Relaxed structures from a DFT study of these cases:
- N on O's site with added H near the interface of amorphous Al2O3 on amorphous InGa3Zn2O8
- N on O's site near the interface of amorphous Al2O3 on amorphous InGa3Zn2O8

They can include metastable forms and reference structures, such as a clean host or a free molecule. Learned potentials proposed many of the starting structures, and made any amorphous part.

A periodic cell (Al52Ga30HIn10NO157Zn20, charge +6), relaxed in r2SCAN:
271
Lattice="11 0 0 0 11 0 0 0 25.3497" pbc="T T T"
Ga 8.501 3.931 0.046
Ga 5.358 5.077 0.281
O 0.347 10.041 0.251
In 2.506 3.916 0.443
O 7.864 9.095 0.477
Zn 3.673 0.823 0.784
Ga 9.637 9.189 0.798
O 9.095 5.409 1.046
O 6.352 6.623 1
Ga 3.193 7.263 1.05
Zn 8.039 1.053 1.141
In 0.029 6.287 1.112
O 5.889 3.294 1.192
O 3.764 5.536 1.179
O 1.517 7.964 1.316
O 9.077 2.775 1.43
Zn 0.06 2.971 1.58
O 3.087 2.408 1.748
O 0.441 1.084 1.804
Zn 1.387 10.062 1.899
O 9.106 10.638 2.055
O 9.897 7.878 2.198
O 0.77 4.633 2.252
O 6.604 0.75 2.399
O 4.303 8 2.394
Zn 8.411 6.572 2.477
O 3.083 10.793 2.482
Ga 5.81 6.955 2.737
Ga 5.842 2.402 2.783
Zn 8.948 3.661 3.09
Ga 10.265 0.514 3.208
In 7.306 9.971 3.204
O 7.225 7.935 3.348
Ga 3.931 9.48 3.424
Ga 2.772 1.804 3.467
O 0.39 9.983 3.683
Ga 10.697 8.217 3.79
O 5.85 5.481 3.867
O 7.195 2.961 4.021
Ga 1.154 4.949 4.006
O 8.899 5.344 4.014
O 0.934 6.887 3.972
O 4.542 2.091 4.052
O 9.803 2.059 4.136
O 1.663 3.025 4.318
O 5.394 10.021 4.401
O 8.624 10.858 4.729
O 3.189 8.719 5.011
Ga 7.92 1.575 5.11
O 2.761 5.369 5.08
Zn 4.515 5.95 5.094
O 2.738 0.624 5.199
Zn 1.694 9.991 5.154
In 7.335 4.7 5.258
O 9.748 8.061 5.323
Zn 2.03 7.183 5.539
Ga 4.62 1.007 5.595
Zn 10.457 2.977 5.726
O 0.188 4.766 5.657
Zn 9.856 6.173 5.728
Ga 5.075 8.981 5.958
O 6.421 1.006 6.131
In 2.359 3.649 6.202
O 5.29 7.209 6.28
O 8.505 2.873 6.391
In 9.107 9.716 6.437
O 5.305 4.55 6.822
O 7.015 9.196 6.752
O 0.591 10.152 6.776
O 3.864 2.345 6.853
O 8.2 5.769 6.89
Zn 1.765 0.72 7.099
O 0.853 2.477 7.14
Zn 7.03 7.298 7.193
O 4.609 10.342 7.16
O 1.454 7.287 7.343
Ga 6.492 10.755 7.7
O 3.506 5.102 7.806
N 4.759 4.901 7.862
O 8.439 0.159 8.043
O 9.752 8.438 8.029
Ga 0.573 8.738 7.995
In 7.898 2.352 8.335
Ga 4.229 1.826 8.544
O 5.989 1.363 8.731
Zn 2.664 6.795 8.7
O 2.921 0.494 8.775
Ga 0.177 2.713 8.863
Zn 8.477 5.296 8.876
O 4.065 8.043 8.928
Ga 3.939 9.88 9.078
O 10.947 0.923 9.205
O 9.589 3.565 9.17
O 7.364 7.207 9.203
O 7.093 4.005 9.43
Ga 9.016 7.997 9.616
O 5.827 9.957 9.593
O 1.418 3.779 9.747
O 0.998 9.122 9.736
Ga 9.412 0.082 9.773
O 4.177 3.097 9.893
Ga 5.442 4.436 9.852
Zn 1.422 0.028 10.18
In 5.699 7.907 10.232
O 9.618 6.373 10.333
O 8.127 1.32 10.384
O 1.889 6.522 10.505
Zn 6.287 0.574 10.612
O 4.917 5.915 10.73
O 9.057 9.497 10.651
In 0.217 5.138 10.9
O 3.201 9.758 10.922
Ga 2.642 3.064 10.967
Ga 1.882 8.426 11.304
O 2.247 1.387 11.454
In 8.813 2.837 11.547
Ga 3.301 5.977 11.626
O 10.763 0.064 11.763
O 10.744 3.3 11.926
O 5.261 1.057 12.116
O 8.188 4.721 12.208
Zn 8.678 6.518 12.213
O 3.064 4.292 12.271
O 5.956 7.993 12.317
Zn 3.676 0.011 12.368
Ga 9.977 9.509 12.463
O 3.084 7.499 12.596
O 0.47 8.267 12.587
H 5.565 7.198 12.728
Ga 1 0.931 12.802
O 0.232 5.485 13.009
O 8.591 8.245 12.951
O 8.241 1.669 13.358
Ga 6.332 1.562 13.53
O 6.224 3.482 13.545
O 2.138 10.683 13.538
Al 10.947 3.822 13.705
Zn 4.457 4.223 13.698
Ga 6.966 8.804 13.709
Al 0.625 6.95 13.845
Al 7.769 4.307 13.88
O 0.855 2.277 13.975
O 6.554 10.54 14.069
O 4.737 6.115 14.266
Al 3.512 7.395 14.341
O 9.854 10.271 14.251
O 9.349 3.768 14.548
O 7.596 5.844 14.724
Ga 9.227 0.955 14.815
O 2.057 6.481 14.835
O 10.381 7.286 15.011
O 3.502 9.031 14.998
O 6.261 7.969 15.192
O 5.556 1.607 15.299
O 3.424 3.725 15.318
Al 2.24 10.328 15.287
Al 10.165 9.031 15.515
O 0.667 4.085 15.559
Al 5.935 6.206 15.625
Al 6.342 0.101 15.751
Al 1.193 2.26 15.782
Al 2.212 4.959 15.767
Al 8.858 6.634 15.791
O 2.367 0.968 15.951
O 0.75 9.592 16.026
O 8.043 0.395 16.148
O 10.412 1.81 16.078
Al 4.8 2.986 16.214
O 8.646 8.427 16.176
Al 9.814 3.579 16.393
O 5.867 4.454 16.405
Al 4.194 9.012 16.653
O 9.171 5.226 16.818
Al 6.993 8.475 16.809
O 5.738 9.823 16.752
O 4.219 7.279 16.893
O 8.123 2.953 17.007
O 7.053 6.572 17.142
Al 7.438 4.585 17.305
O 2.966 10.047 17.324
O 2.387 5.23 17.477
Al 8.114 1.329 17.667
O 4.356 2.121 17.664
O 1.59 2.54 17.666
Al 2.793 0.986 17.828
Al 1.186 9.521 17.809
Al 2.994 6.795 18.096
O 10.466 3.529 18.228
O 1.548 7.809 18.175
O 6.625 0.696 18.376
O 1.136 0.196 18.531
O 7.213 8.67 18.541
O 10.485 9.125 18.479
O 9.495 0.849 18.643
Al 0.07 1.776 18.559
Al 1.369 4.207 18.569
Al 7.515 6.922 18.944
O 7.686 4.777 19.046
Al 9.626 4.977 19.146
O 9.257 6.78 19.077
Al 10.963 7.451 19.136
Al 5.19 1.609 19.187
O 0.421 5.598 19.278
Al 6.551 10.134 19.439
Al 9.599 10.256 19.518
O 3.547 0.822 19.569
O 3.713 6.678 19.672
O 4.976 9.292 19.74
O 6.198 6.463 20.03
O 6.028 2.932 20.14
O 2.401 4.02 20.053
O 0.755 1.916 20.209
Al 6.332 4.716 20.447
O 8.075 10.118 20.4
Al 1.247 0.143 20.471
O 2.343 9.694 20.628
O 5.772 0.467 20.651
Al 5.113 7.765 20.674
Al 4.02 10.452 20.723
Al 3.196 5.45 20.8
O 0.287 7.611 20.848
O 9.798 4.586 20.856
O 10.644 10.473 20.864
Al 1.677 2.912 21.291
Al 0.287 5.748 21.404
Al 6.584 1.81 21.48
O 4.653 4.744 21.549
Al 1.909 8.122 21.591
O 2.018 6.242 21.788
O 6.44 8.34 21.819
O 7.344 4.793 21.944
O 8.296 2.116 21.959
O 3.822 8.002 21.955
Al 7.761 9.425 22.011
Al 8.862 3.838 22.096
O 1.308 0.474 22.281
O 3.042 2.389 22.34
O 0.818 4.006 22.289
Al 10.864 10.231 22.608
O 4.157 10.762 22.605
Al 4.367 3.463 22.74
O 9.341 9.034 22.74
O 5.765 2.415 22.912
O 10.442 6.019 22.982
O 7.222 10.873 23.024
Al 2.778 0.767 23.119
O 1.079 8.932 23.073
Al 6.844 5.728 23.334
Al 8.514 1.114 23.454
Al 9.597 7.434 23.489
Al 4.39 7.845 23.585
O 9.455 3.787 23.793
Al 0.168 4.393 23.845
Al 5.562 10.631 23.758
O 10.137 0.501 23.85
O 7.91 6.993 23.943
O 5.309 6.362 23.953
O 5.542 8.964 24.408
O 4.287 3.705 24.52
O 6.86 4.404 24.586
O 3.002 7.988 24.693
O 2.271 0.608 24.785
O 7.69 1.895 24.805
Al 5.937 2.517 24.784
Al 1.216 8.54 24.798
O 5.202 0.853 24.993
O 0.657 2.783 25.018
O 1.182 5.332 24.979
O 10.491 7.806 24.979
Al 0.523 0.914 25.145
Al 6.849 7.907 25.103

A periodic cell (Al52Ga30HIn10NO157Zn20, charge +6), relaxed in r2SCAN:
271
Lattice="11 0 0 0 11 0 0 0 25.3497" pbc="T T T"
Ga 8.494 3.954 0.046
Ga 5.358 5.072 0.269
O 0.339 10.042 0.258
In 2.515 3.888 0.396
O 7.826 9.067 0.541
Zn 3.681 0.767 0.783
Ga 9.618 9.198 0.803
O 9.075 5.445 1.02
O 6.343 6.608 0.999
Ga 3.171 7.228 1.045
Zn 8.038 1.103 1.147
In 0.013 6.296 1.118
O 5.885 3.308 1.162
O 3.749 5.502 1.15
O 1.496 7.931 1.311
O 9.073 2.809 1.434
Zn 0.064 2.986 1.574
O 3.066 2.384 1.721
O 0.422 1.098 1.805
Zn 1.358 10.053 1.909
O 9.091 10.671 2.022
O 9.872 7.903 2.218
O 6.55 0.764 2.338
O 0.695 4.654 2.285
O 3.105 10.666 2.337
O 4.274 7.916 2.411
Zn 8.396 6.577 2.463
Ga 5.81 6.933 2.74
Ga 5.833 2.43 2.756
Zn 8.968 3.666 3.115
In 7.246 9.965 3.088
Ga 10.235 0.534 3.203
O 7.212 7.931 3.356
Ga 3.9 9.435 3.382
Ga 2.757 1.934 3.467
O 0.34 9.997 3.683
Ga 10.647 8.242 3.819
O 5.81 5.453 3.854
O 4.536 2.205 4.035
O 7.199 2.968 3.967
Ga 1.092 4.982 4.032
O 8.871 5.363 4.017
O 0.86 6.904 4.014
O 9.788 2.058 4.173
O 1.646 3.107 4.335
O 5.358 10.002 4.348
O 8.532 10.863 4.652
O 2.741 0.64 4.984
Zn 4.449 5.948 5.037
O 3.14 8.72 4.982
Ga 7.866 1.589 5.098
O 2.684 5.437 5.125
Zn 1.675 10.027 5.12
In 7.283 4.697 5.245
O 9.796 8.087 5.428
Ga 4.572 1.001 5.492
Zn 1.953 7.237 5.589
O 0.132 4.763 5.701
Zn 9.795 6.167 5.717
Zn 10.361 2.983 5.805
Ga 4.995 8.986 5.927
O 6.333 1.024 6.051
O 5.203 7.204 6.243
In 2.252 3.731 6.254
In 8.884 9.685 6.339
O 8.386 2.93 6.371
O 3.662 2.248 6.846
O 5.17 4.485 6.769
O 8.092 5.866 6.833
O 6.873 9.201 6.764
O 0.779 10.268 6.81
Zn 1.96 0.802 7.026
O 0.815 2.437 7.14
O 4.495 10.405 7.068
Zn 6.817 7.303 7.334
O 1.324 7.351 7.382
Ga 6.374 10.835 7.636
O 8.327 0.273 7.806
N 4.677 4.896 7.816
O 3.422 5.094 7.819
Ga 0.572 8.887 8.004
O 9.705 9.021 8.247
In 7.908 2.428 8.408
Ga 4.208 1.87 8.543
O 5.979 1.475 8.675
Zn 8.582 5.294 8.671
Zn 2.62 6.875 8.693
O 4.092 8.067 8.813
O 2.937 0.522 8.862
Ga 0.16 2.67 8.856
O 9.618 3.595 8.939
Ga 3.9 9.887 9.046
O 7.286 7.347 9.268
O 10.79 0.933 9.387
Ga 9.301 10.791 9.356
O 7.117 4.149 9.466
O 5.788 10.056 9.489
Ga 8.981 7.969 9.68
O 1.155 9.235 9.726
Ga 5.42 4.511 9.793
O 9.829 6.364 9.767
O 4.162 3.148 9.871
O 1.358 3.687 9.852
Zn 1.382 0.124 10.17
O 8.154 1.137 10.266
In 5.583 8.036 10.354
O 1.867 6.514 10.476
Zn 6.276 0.624 10.565
O 4.854 5.965 10.672
O 9.133 9.484 10.721
In 0.043 5.12 10.854
Ga 2.667 3.029 11.011
O 3.422 9.563 10.971
H 7.828 4.658 11.234
Ga 1.909 8.396 11.274
O 2.3 1.316 11.489
Ga 3.258 5.92 11.595
In 9.409 1.714 11.748
O 10.557 3.327 11.935
O 10.79 0.128 12.01
O 5.316 1.053 12.123
O 8.198 5.034 12.055
O 3.18 4.239 12.293
O 6.019 7.962 12.35
Zn 3.824 10.879 12.357
O 0.459 8.278 12.524
Ga 9.931 9.462 12.541
Zn 7.596 6.79 12.63
O 2.975 7.403 12.624
O 0.44 5.403 12.927
Ga 1.216 0.833 12.957
O 8.471 8.46 13.157
O 8.284 1.422 13.481
O 6.351 3.463 13.456
Ga 6.347 1.543 13.591
O 2.325 10.58 13.609
Al 10.991 3.808 13.658
Zn 4.572 4.234 13.739
Al 7.885 4.308 13.716
Al 0.71 6.92 13.734
Ga 6.743 8.945 13.758
O 0.935 2.284 13.962
O 6.32 10.632 14.231
Al 3.529 7.349 14.298
O 10.014 10.252 14.356
O 9.383 3.715 14.456
O 7.725 5.895 14.482
O 4.691 6.053 14.464
O 2.058 6.496 14.869
O 10.45 7.253 14.89
Ga 9.293 0.839 14.966
O 3.588 8.934 15.06
O 3.412 3.696 15.334
O 6.277 7.963 15.282
O 5.627 1.731 15.393
Al 2.344 10.252 15.383
Al 10.273 8.942 15.524
O 0.667 4.084 15.552
Al 8.916 6.618 15.608
Al 1.252 2.278 15.784
Al 2.216 4.968 15.755
Al 6.306 0.194 15.936
Al 5.681 6.304 15.936
O 2.376 0.936 15.971
O 10.466 1.815 16.109
O 0.844 9.499 16.072
O 8.056 0.339 16.24
O 8.762 8.343 16.205
Al 4.783 3.038 16.284
Al 9.837 3.593 16.345
O 5.839 4.494 16.499
O 9.147 5.231 16.681
Al 4.287 8.956 16.701
Al 7.118 8.485 16.818
O 5.792 9.81 16.854
O 8.154 2.96 16.983
O 4.32 7.213 17.003
O 7.048 6.564 17.183
Al 7.476 4.611 17.28
O 3.029 10.012 17.322
O 2.406 5.216 17.479
Al 8.133 1.365 17.704
O 4.337 2.129 17.705
O 1.613 2.545 17.669
Al 2.801 0.988 17.844
Al 1.23 9.494 17.848
Al 3.01 6.755 18.145
O 10.483 3.559 18.208
O 1.591 7.787 18.221
O 6.611 0.729 18.348
O 1.165 0.189 18.52
Al 0.086 1.784 18.532
O 10.526 9.114 18.511
Al 1.394 4.199 18.584
O 7.306 8.675 18.559
O 9.516 0.861 18.658
Al 7.561 6.915 18.945
O 7.737 4.751 19.038
O 9.3 6.742 19.074
Al 5.182 1.611 19.214
Al 9.656 4.95 19.19
Al 10.987 7.436 19.161
O 0.463 5.582 19.328
Al 6.567 10.128 19.42
Al 9.616 10.255 19.52
O 3.546 0.804 19.588
O 3.744 6.656 19.707
O 4.997 9.273 19.726
O 6.235 6.454 20.022
O 6.047 2.925 20.147
O 2.432 4.009 20.067
O 0.768 1.925 20.187
Al 6.367 4.708 20.435
O 8.086 10.157 20.401
Al 1.264 0.148 20.462
O 5.786 0.458 20.635
O 2.346 9.68 20.617
Al 5.141 7.75 20.676
Al 4.029 10.422 20.723
Al 3.216 5.436 20.832
O 9.827 4.561 20.886
O 0.299 7.602 20.873
O 10.661 10.479 20.863
Al 1.685 2.9 21.297
Al 0.316 5.741 21.425
Al 6.608 1.789 21.478
O 4.686 4.743 21.558
Al 1.921 8.122 21.604
O 2.044 6.246 21.814
O 6.471 8.337 21.8
O 7.366 4.798 21.937
O 8.314 2.109 21.959
O 3.843 8.021 21.954
Al 7.776 9.435 22.002
Al 8.867 3.829 22.112
O 1.325 0.487 22.262
O 3.063 2.381 22.329
O 0.85 4.007 22.305
Al 10.878 10.241 22.605
O 4.166 10.756 22.593
Al 4.391 3.448 22.723
O 9.351 9.04 22.735
O 5.785 2.402 22.9
O 10.454 6.02 22.993
O 7.23 10.877 23.02
Al 2.791 0.766 23.115
O 1.091 8.944 23.082
Al 6.846 5.739 23.319
Al 8.526 1.115 23.458
Al 9.599 7.438 23.485
Al 4.382 7.853 23.594
Al 5.568 10.634 23.75
O 10.149 0.503 23.847
O 9.463 3.784 23.801
Al 0.171 4.393 23.853
O 7.91 7.005 23.935
O 5.317 6.379 23.952
O 5.546 8.969 24.4
O 4.295 3.699 24.494
O 6.863 4.413 24.563
O 2.997 7.987 24.699
O 2.268 0.611 24.772
O 7.694 1.905 24.796
Al 5.939 2.514 24.77
Al 1.208 8.543 24.809
O 5.195 0.859 24.971
O 0.661 2.782 25.015
O 1.175 5.326 24.995
O 10.472 7.821 24.983
Al 6.835 7.892 25.102
Al 0.528 0.913 25.155

A periodic cell (Al52Ga30HIn10NO157Zn20, charge +6), relaxed in r2SCAN:
271
Lattice="11 0 0 0 11 0 0 0 25.3497" pbc="T T T"
Ga 8.477 3.935 0.049
In 2.472 3.657 0.223
O 0.483 10.147 0.227
Ga 5.295 5.017 0.259
Zn 3.812 0.738 0.788
O 7.807 9.05 0.777
Ga 9.669 9.206 0.911
O 8.942 5.506 0.958
O 6.2 6.578 1.019
Ga 3.104 7.09 1.038
Zn 8.129 1.081 1.127
O 5.878 3.247 1.112
O 3.637 5.334 1.138
In 10.917 6.197 1.142
O 1.402 7.722 1.232
O 9.075 2.794 1.438
Zn 0.044 2.637 1.478
O 3.089 2.352 1.687
Zn 1.317 10.473 1.914
O 9.327 10.753 2.013
O 6.651 0.706 2.319
O 9.889 7.855 2.284
O 3.172 10.64 2.29
O 0.145 4.439 2.411
O 4.162 7.775 2.422
Zn 8.381 6.531 2.537
O 0.753 1.269 2.709
Ga 5.928 2.364 2.707
Ga 5.712 6.838 2.819
In 7.315 9.844 3.01
Zn 9.123 3.67 3.15
Ga 3.923 9.367 3.3
Ga 2.486 1.876 3.37
O 7.164 7.794 3.381
Ga 10.219 0.432 3.553
O 0.447 9.891 3.718
O 5.685 5.285 3.793
Ga 10.832 8.133 3.814
O 4.513 2.411 3.936
O 7.237 2.951 3.93
Zn 3.993 4.432 4.036
Ga 0.852 4.932 3.994
O 1.078 6.776 3.961
O 8.848 5.35 4.099
O 2.13 3.557 4.232
O 5.464 9.851 4.165
O 9.758 2.074 4.374
O 8.612 10.811 4.613
O 2.733 0.773 4.972
O 3.224 8.79 4.968
Ga 7.874 1.581 5.079
In 7.182 4.7 5.228
Zn 1.777 10.053 5.164
O 9.871 8.058 5.351
Ga 4.508 1.303 5.467
O 3.258 5.544 5.486
Zn 2.254 7.169 5.513
O 0.159 4.787 5.746
Zn 9.729 6.2 5.795
Ga 5.113 8.998 5.801
O 6.263 0.995 5.911
H 4.63 6.529 5.947
Zn 10.254 3.064 5.995
O 5.36 7.176 6.112
O 8.294 2.966 6.381
In 2.25 3.991 6.416
In 9.039 9.685 6.4
O 6.96 9.144 6.63
O 0.761 10.264 6.795
O 3.665 2.365 6.855
O 5.323 4.416 6.944
O 8.101 5.769 6.873
Zn 1.859 0.863 7.065
O 4.596 10.273 7.084
O 0.836 2.565 7.168
Zn 6.962 7.312 7.287
O 1.533 7.369 7.309
Ga 6.45 10.779 7.54
O 8.313 0.241 7.695
N 4.855 4.874 7.973
O 3.586 5.041 8.042
O 9.783 8.579 8.03
Ga 0.614 8.812 7.966
In 7.949 2.242 8.313
Ga 4.26 1.876 8.518
O 6.003 1.389 8.626
O 3.02 0.498 8.73
Zn 2.699 6.854 8.704
Zn 8.526 5.285 8.783
O 4.181 8.009 8.911
Ga 0.229 2.692 8.954
Ga 4.038 9.848 8.961
O 9.585 3.473 9.053
O 7.41 7.231 9.213
O 0.012 0.906 9.293
O 5.885 9.977 9.502
O 7.204 3.926 9.607
Ga 9.101 7.974 9.612
O 1.008 9.149 9.747
O 1.444 3.825 9.757
O 4.25 3.075 9.926
O 9.812 6.294 9.913
Ga 5.53 4.418 9.956
Zn 1.625 0.014 10.08
Ga 9.679 0.127 10.29
In 5.765 7.954 10.301
O 8.204 1.273 10.396
Zn 6.341 0.542 10.543
O 1.985 6.577 10.527
O 9.12 9.418 10.75
O 5 5.917 10.756
In 0.258 5.261 10.919
O 3.25 9.773 10.865
Ga 2.688 3.116 10.958
In 8.677 3.141 11.216
Ga 1.925 8.443 11.304
O 2.228 1.428 11.409
Ga 3.411 6.04 11.661
O 10.62 3.374 11.838
O 10.67 0.068 11.9
O 5.305 1.045 12.05
Zn 3.703 0.033 12.31
O 3.109 4.335 12.253
O 8.182 4.832 12.252
O 6.209 7.882 12.271
Zn 7.726 6.622 12.56
O 3.154 7.566 12.616
O 0.517 8.276 12.605
Ga 9.952 9.398 12.585
Ga 1.011 0.981 12.772
O 0.44 5.463 13.007
O 8.595 8.267 13.206
Ga 6.312 1.6 13.502
O 8.204 1.946 13.49
O 6.17 3.513 13.486
O 2.15 10.73 13.488
Al 10.937 3.85 13.601
Zn 4.429 4.24 13.714
Ga 6.873 8.894 13.668
O 0.879 2.353 13.925
Al 7.826 4.131 13.862
Al 0.678 6.955 13.852
O 6.552 10.631 14.068
O 9.884 10.332 14.308
O 4.674 6.068 14.39
Al 3.575 7.443 14.355
O 9.45 3.896 14.573
O 7.601 5.786 14.678
Ga 9.242 1.027 14.81
O 2.096 6.56 14.875
O 10.442 7.301 15.021
O 3.517 9.099 15.008
O 6.246 7.97 15.165
Al 2.228 10.367 15.233
O 5.56 1.653 15.295
O 3.392 3.714 15.342
Al 10.167 9.048 15.533
O 0.712 4.123 15.638
Al 5.978 6.182 15.584
Al 8.905 6.631 15.703
Al 6.368 0.166 15.762
Al 1.232 2.329 15.755
Al 2.247 5.022 15.773
O 2.352 0.99 15.939
O 0.772 9.617 16.022
O 8.076 0.431 16.148
O 10.452 1.867 16.071
Al 4.803 3.014 16.202
O 8.661 8.396 16.182
Al 9.9 3.657 16.378
O 5.895 4.443 16.408
Al 4.196 9.089 16.667
O 5.763 9.862 16.731
O 9.207 5.289 16.835
Al 6.988 8.469 16.755
O 8.192 3.007 16.985
O 4.213 7.384 16.961
O 7.036 6.564 17.124
Al 7.472 4.618 17.286
O 2.981 10.112 17.376
O 2.403 5.297 17.495
Al 8.159 1.387 17.639
O 4.357 2.145 17.645
O 1.614 2.558 17.707
Al 2.801 1.015 17.821
Al 1.195 9.579 17.792
Al 2.989 6.872 18.107
O 1.54 7.878 18.202
O 6.654 0.745 18.327
O 10.512 3.585 18.27
O 10.468 9.178 18.443
Al 1.365 4.266 18.541
O 7.206 8.686 18.491
O 1.136 0.222 18.586
Al 0.106 1.817 18.585
O 9.512 0.915 18.666
Al 7.509 6.951 18.902
O 7.716 4.794 19.041
Al 5.21 1.643 19.137
O 9.248 6.83 19.127
Al 10.951 7.523 19.119
Al 9.624 5.025 19.154
O 0.42 5.667 19.309
Al 6.56 10.155 19.352
Al 9.6 10.302 19.489
O 3.582 0.859 19.555
O 3.678 6.749 19.705
O 4.995 9.303 19.733
O 2.382 4.075 20.037
O 6.174 6.477 19.965
O 6.042 2.965 20.099
O 0.759 1.913 20.291
Al 6.341 4.751 20.406
O 8.069 10.106 20.357
Al 1.229 0.175 20.526
O 5.812 0.488 20.587
Al 5.086 7.762 20.654
Al 4.076 10.498 20.677
Al 3.185 5.488 20.798
O 0.326 7.707 20.829
O 2.368 9.806 20.755
O 9.81 4.636 20.885
O 10.645 10.48 20.861
Al 1.697 2.981 21.271
Al 0.279 5.851 21.33
Al 6.606 1.833 21.404
O 4.648 4.752 21.5
Al 1.946 8.145 21.627
O 1.999 6.264 21.797
O 6.411 8.258 21.823
O 8.306 2.118 21.92
O 7.329 4.832 21.929
Al 7.706 9.367 21.933
O 3.815 8.007 21.982
Al 8.828 3.849 22.076
O 3.083 2.347 22.223
O 0.861 4.025 22.325
O 1.248 0.481 22.539
Al 10.729 9.997 22.536
O 4.269 10.733 22.541
O 9.267 8.895 22.625
Al 4.4 3.439 22.654
O 5.796 2.399 22.848
Al 2.927 0.739 23.036
O 10.467 6.122 22.969
O 7.236 10.798 22.986
O 1.041 8.875 23.111
Al 6.793 5.741 23.339
Al 8.488 1.054 23.382
Al 9.505 7.427 23.559
Al 4.384 7.814 23.614
O 10.037 0.291 23.698
Al 0.074 4.579 23.731
Al 5.61 10.573 23.75
O 9.443 3.858 23.771
O 5.222 6.283 23.931
O 7.837 7.005 24.026
Al 0.708 0.743 24.419
O 4.269 3.636 24.424
O 5.569 8.92 24.438
O 6.835 4.376 24.545
O 2.508 0.593 24.703
O 7.754 1.885 24.749
Al 5.988 2.49 24.719
O 2.999 7.958 24.724
Al 1.212 8.531 24.868
O 5.308 0.821 24.951
O 0.653 2.434 25.023
O 10.386 7.915 25.014
O 1.036 5.11 25.085
Al 6.821 7.887 25.252
